Computed values

MACE-MPA-0 (machine-learned potential) gives the (010) facet of Co4HfSi4Zr (space group C2/m, No. 12) (5.6 Å film) a γ_surf of 2.39 J m-2.

vdW-DF-cx predicts that the (110) facet of NaCl-type INa (9.1 Å film) has a γ_surf of 0.30 J m-2.

r2SCAN+D3(BJ)-ATM gives the (10-10) facet of Mg2S3Se3SnZn3 (space group P31m, No. 157) (18.1 Å film) (remark: doubtful: it includes the strain energy of another functional's geometry) a γ_surf of 0.37 J m-2.

DFT (PBEsol) predicts that the (110) facet of MoN (space group I4/mmm, No. 139) (8.0 Å film) has a γ_surf of 1.99 J m-2.

EAM (force field) predicts that the (101) facet of tetrataenite (FeNi) (16.5 Å film) has a γ_surf of 1.76 J m-2.

PBEsol+D3(BJ) gives the (001) facet of aragonite-type CO3Sr (8.4 Å film) (remark: doubtful: it includes the strain energy of another functional's geometry) a γ_surf of 0.98 J m-2.

PET-OMat-S (machine-learned potential) gives the (11-20) facet of AsPSiZn (space group R3m, No. 160) (7.7 Å film) a γ_surf of 0.61 J m-2.

rVV10 predicts that the (001) facet of AlN (space group Fm-3m, No. 225) (6.1 Å film) has a γ_surf of 1.54 J m-2.

AM05 predicts that the (11-20) facet of HfZr (space group P-6m2, No. 187) (4.8 Å film) has a γ_surf of 2.04 J m-2.

Stillinger-Weber (force field) predicts that the (110) facet of zinc-blende SZn (9.5 Å film) has a γ_surf of 1.19 J m-2.

PET-OMat-S (machine-learned potential) predicts that the (11-20) facet of N2NbZr (space group P-6m2, No. 187) (4.6 Å film) has a γ_surf of 2.08 J m-2.

MACE-MPA-0 (machine-learned potential) predicts that the (110) facet of CoTi (space group Pm-3m, No. 221) (10.4 Å film) has a γ_surf of 1.83 J m-2.

DFT (r2SCAN) predicts that the (001) facet of CNTi2 (space group Pmmn, No. 59) (18.1 Å film) (remark: doubtful: it includes the strain energy of another functional's geometry) has a γ_surf of 4.00 J m-2.

revTPSS predicts that the (10-10) facet of Br3CdCs (space group P6_3/mmc, No. 194) (6.6 Å film) (remark: doubtful: it includes the strain energy of another functional's geometry) has a γ_surf of 0.06 J m-2.

LDA+U gives the (110) facet of TeZn (8.6 Å film) (remark: doubtful: it includes the strain energy of another functional's geometry) a γ_surf of 0.45 J m-2. Measurements on it find a surface energy of 0.56 J/m² ((110) face, fracture energy, fracture experiments).

PW91 gives the (11-20) facet of C2GaV (space group P6_3mc, No. 186) (5.0 Å film) (remark: doubtful: it includes the strain energy of another functional's geometry) a γ_surf of 1.89 J m-2.

optB88-vdW predicts that the (11-20) facet of Ga2NP (space group P3m1, No. 156) (7.1 Å film) (remark: doubtful: it includes the strain energy of another functional's geometry) has a γ_surf of 0.52 J m-2.

DFT (PBEsol) gives the (010) facet of GeSi5W3 (space group Cm, No. 8) (4.6 Å film) a γ_surf of 2.32 J m-2.

DFT (PBEsol) gives the (010) facet of BiISe (space group Pnma, No. 62) (6.3 Å film) a γ_surf of 0.42 J m-2.

DFT (PBE) gives the (100) facet of NbW2 (space group I4/mmm, No. 139) (4.8 Å film) a γ_surf of 3.60 J m-2.

DFT (PBE) predicts that the (010) facet of HfSi2Ti (space group P2_1/m, No. 11) (7.4 Å film) has a γ_surf of 1.84 J m-2.

DFT-LDA gives the (100) facet of Mg5S4Te (space group I-4m2, No. 119) (8.3 Å film) (remark: doubtful: it includes the strain energy of another functional's geometry) a γ_surf of 0.63 J m-2.

DFT (PBE) predicts that the (110) facet of chalcopyrite InLiTe2 (space group I-42d, No. 122) (6.9 Å film) has a γ_surf of 0.29 J m-2.

SevenNet-l3i5 (machine-learned potential) predicts that the (11-20) facet of AlGaNP (space group P3m1, No. 156) (3.5 Å film) has a γ_surf of 0.33 J m-2.

DFT (PBE) predicts that the (100) facet of rutile-type O2Si (6.4 Å film) has a γ_surf of 0.98 J m-2. As measured, O2Si (amorphous) has a mean surface energy of 0.259 J/m² (296 K, surface enthalpy, dried precipitated silica gel, heat of solution calorimetry).

LDA (VWN) predicts that the (110) facet of zinc-blende InN (14.3 Å film) (remark: doubtful: it includes the strain energy of another functional's geometry) has a γ_surf of 1.53 J m-2.

SevenNet-0 (machine-learned potential) predicts that the (0001) surface of hexagonal La2O3 (space group P-3m1) (6.2 Å film) has a γ_surf of 0.67 J m-2.

DFT-LDA gives the (001) surface of rock-salt GeC (space group Fm-3m) (6.5 Å film) (remark: doubtful: it includes the strain energy of another functional's geometry) a γ_surf of 1.10 J m-2.

DFT (r2SCAN) gives the (110) facet of AgCuTi4 (space group P4/mmm, No. 123) (8.2 Å film) (remark: doubtful: it includes the strain energy of another functional's geometry) a γ_surf of 2.11 J m-2.

DFT (r2SCAN) gives the (110) facet of GaSb (8.6 Å film) a γ_surf of 0.56 J m-2.

MACE-MPA-0 (machine-learned potential) gives the (100) facet of As3GaIn2 (space group Imm2, No. 44) (6.3 Å film) a γ_surf of 0.49 J m-2.

SevenNet-0 (machine-learned potential) predicts that the (100) facet of Be2CaGe2 (space group P4/nmm, No. 129) (4.0 Å film) has a γ_surf of 0.79 J m-2.